DFT results

Calculations on a (112̄0)-oriented Sc₂SbSe surface [P6̄m2, no. 187] (5.9 Å film) with DFT (PBEsol) yield a DOS within ~0.2 eV of E_F of 0.578 states/eV per atom.
Calculations on a (101̄0)-oriented SrGa₅ surface [P6/mmm, no. 191] (11.8 Å film) with hybrid DFT (HSE06) (remark: doubtful) yield a DOS within ~0.2 eV of E_F of 0.428 states/eV per atom.
With DFT (PBEsol), we obtain for a (112̄0)-oriented HgBiAs surface [R3m, no. 160] (4.0 Å film) (remark: doubtful) a DOS within ~0.2 eV of E_F of 0.520 states/eV per atom.
With r²SCAN+SOC, we obtain for the (001) surface of La8Al2Ge [C2/m] (20.1 Å film) a DOS within ~0.2 eV of E_F of 0.910 states/eV per atom.
With DFT (PBEsol), we obtain for a thin film exposing the (100) face of TiPt₅ (about 10 Å thick, with Ir for the outermost Pt) a DOS within ~0.2 eV of E_F of 1.178 states/eV per atom.
Calculations on a (112̄0)-oriented AgCuAl₃ surface [P3̄m1, no. 164] (8.4 Å film) with DFT (PBEsol) yield a DOS within ~0.2 eV of E_F of 0.339 states/eV per atom.
With DFT (r2SCAN), we obtain for the (100) surface of SrMgAu5 [I-4m2] (10.7 Å film) a DOS within ~0.2 eV of E_F of 0.354 states/eV per atom.
Calculations on a (101)-oriented La₂Y₄Sn₃O₂ surface [I4/mmm, no. 139] (9.1 Å film) with DFT (PBEsol) yield a DOS within ~0.2 eV of E_F of 0.721 states/eV per atom.
Calculations on a (100)-oriented YSc₂ZrSb₂ surface [I4mm, no. 107] (4.2 Å film) with DFT (r2SCAN) yield a DOS within ~0.2 eV of E_F of 1.661 states/eV per atom.
Calculations on a thin film exposing the (100) face of Nb₂Au (about 8 Å thick, with Ta for the outermost Nb) with TM yield a DOS within ~0.2 eV of E_F of 0.802 states/eV per atom.
Calculations on BaPdSi₃ [I4mm, no. 107] with AM05 yield a DOS within ~0.2 eV of E_F of 0.376 states/eV per atom.
With DFT (LDA), we obtain for a (001)-oriented TiSnS₄ surface [P2₁/c, no. 14] (9.1 Å film) a DOS within ~0.2 eV of E_F of 0.138 states/eV per atom.
Calculations on a (112̄0)-oriented UCu₂As₂ surface [P3̄m1, no. 164] (8.0 Å film) with rVV10 yield a DOS within ~0.2 eV of E_F of 0.725 states/eV per atom, a spin polarization near the Fermi level of 95.34 % and a maximum site-projected spin moment of 2.125 μ_B.
Calculations on the (10-11) surface of Ru2Pt3 [R-3m] (7.0 Å film) with DFT (r2SCAN) yield a DOS within ~0.2 eV of E_F of 1.195 states/eV per atom.
With DFT (PBEsol), we obtain for a (110)-oriented Mg₂ScZn surface [P4mm, no. 99] (8.9 Å film) (remark: doubtful) a DOS within ~0.2 eV of E_F of 0.818 states/eV per atom.
Calculations on Co₃AuSn₂ [P3̄m1, no. 164] with PBEsol+SOC yield a DOS within ~0.2 eV of E_F of 0.795 states/eV per atom, a maximum site-projected spin moment of 0.858 μ_B and a maximum on-site orbital magnetic moment (absolute value) of 0.046 μ_B.
With DFT (r2SCAN), we obtain for NbSn2 [I4/mmm] a DOS within ~0.2 eV of E_F of 0.366 states/eV per atom and an average electron speed at the Fermi level of 6.205 10⁵ m/s.
Calculations on a (110)-oriented V₃Mo surface [Cmcm, no. 63] (4.9 Å film) with DFT (PBEsol) yield a DOS within ~0.2 eV of E_F of 1.123 states/eV per atom.
Calculations on SrMgIn₃ [I4̄m2, no. 119] with DFT (r2SCAN) yield a DOS within ~0.2 eV of E_F of 0.244 states/eV per atom.
With DFT (r2SCAN), we obtain for NiBiTe [P3m1, no. 156] a DOS within ~0.2 eV of E_F of 0.393 states/eV per atom and an average electron speed at the Fermi level of 7.546 10⁵ m/s.
With hybrid DFT (HSE06), we obtain for a (110)-oriented Au₅AgZn₄ surface [P4/mmm, no. 123] (8.6 Å film) a DOS within ~0.2 eV of E_F of 0.218 states/eV per atom.
With DFT (r2SCAN), we obtain for a (010)-oriented VRh₅ surface [Cmmm, no. 65] (11.2 Å film) a DOS within ~0.2 eV of E_F of 0.941 states/eV per atom.
Calculations on the (110) surface of La2IrPd [P4/mmm] (5.0 Å film) with DFT (r2SCAN) (remark: doubtful) yield a DOS within ~0.2 eV of E_F of 0.558 states/eV per atom.
With hybrid DFT (HSE06), we obtain for ScVFe₂ [P4/mmm, no. 123] a DOS within ~0.2 eV of E_F of 0.149 states/eV per atom.
With r²SCAN+SOC, we obtain for Nb₈Ir [Fmmm, no. 69] a DOS within ~0.2 eV of E_F of 0.841 states/eV per atom.
Calculations on a (100)-oriented LaCoSb₂ surface [P4/nmm, no. 129] (8.7 Å film) with HISS yield a DOS within ~0.2 eV of E_F of 0.236 states/eV per atom, a spin polarization near the Fermi level of -2.83 % and a maximum site-projected spin moment of 1.933 μ_B.
With hybrid DFT (HSE06), we obtain for a (110)-oriented Fe₂CoPt₂Ni surface [P4mm, no. 99] (7.5 Å film) a DOS within ~0.2 eV of E_F of 0.287 states/eV per atom and a maximum site-projected spin moment of 3.572 μ_B.
With DFT (LDA), we obtain for Mg₂Ga [P6̄2m, no. 189] a DOS within ~0.2 eV of E_F of 0.332 states/eV per atom.
Calculations on a (010)-oriented Ru₃CuAl₆ surface [Amm2, no. 38] (4.3 Å film) with hybrid DFT (HSE06) (remark: doubtful) yield a DOS within ~0.2 eV of E_F of 0.339 states/eV per atom.
With DFT (LDA), we obtain for a (100)-oriented W₂P₃ surface [C2/m, no. 12] (10.4 Å film) a DOS within ~0.2 eV of E_F of 0.441 states/eV per atom.
Calculations on the (110) surface of ZrPtZn2 [F-43m] (8.9 Å film) with DFT (LDA) yield a DOS within ~0.2 eV of E_F of 0.743 states/eV per atom.
With hybrid DFT (HSE06), we obtain for a (110)-oriented MgW₄Ir₅ surface [P4/mmm, no. 123] (7.9 Å film) a DOS within ~0.2 eV of E_F of 0.636 states/eV per atom.